Computed values

r2SCAN meta-GGA predicts that ZrTiTa2Si2 in P4mm (remark: without LO-TO splitting) has a highest-frequency Γ mode without LO–TO splitting of 391 cm^-1.